First-principles data

Crystal  Symmetry  System  Functional  Remark  Result  experiment
RuFe2Ni  P4/mmm  -  DFT (PBEsol)  -  N(E) within ~0.2 eV of EF 1.722 states/eV per atom; spin polarization P close to the Fermi level -24.24 %; largest local magnetic moment (spin contribution) 2.714 μB  -
TaOTe  Pmn2₁, no. 31  at 5 gigapascals  WC  -  N(E) within ~0.2 eV of EF 0.579 states/eV per atom  -
iron  Fm3̄m, no. 225  -  r2SCAN meta-GGA  doubtful  N(E) within ~0.2 eV of EF 1.593 states/eV per atom; mean magnitude of the group velocity on the Fermi surface 3.789 10⁵ m/s; arithmetic mean of the Voigt and Reuss shear moduli 182.6 GPa; polycrystalline Young's modulus (Hill) 459.2 GPa; elastic stiffness c11 453.7 GPa; elastic stiffness c12 246.6 GPa  Fe (Im-3m): shear modulus = 83 GPa (298 K), Young's modulus = 206 GPa (commercially pure)
VFePd₃Ni₃  P4̄m2, no. 115  -  DFT (PBEsol)  doubtful  N(E) within ~0.2 eV of EF 0.751 states/eV per atom; spin polarization P close to the Fermi level -11.81 %  -
ordered NbAs₀.₂₅P₀.₇₅  C2, no. 5  (001) plane strained biaxially by +1%  DFT (PBE)  doubtful  N(E) within ~0.2 eV of EF 0.132 states/eV per atom  -
hcp Ta  P63/mmc  -  DFT-LDA  -  N(E) within ~0.2 eV of EF 1.239 states/eV per atom  -
ordered Sr₁.₅Ca₁.₅AuZn₀.₅Hg₀.₅  Amm2, no. 38  (001) in-plane biaxial strain of +2.4%, no out-of-plane cell relaxation  DFT (PBEsol)  doubtful  N(E) within ~0.2 eV of EF 0.597 states/eV per atom  -
ordered Sn₀.₅Si₁.₅GeC  Cm, no. 8  (010) in-plane biaxial strain of +1%, no out-of-plane cell relaxation  DFT (PBE)  -  N(E) within ~0.2 eV of EF 0.257 states/eV per atom; E_strain 1.687 meV/atom; mean in-plane stress (negative in compression) 1.739 GPa  -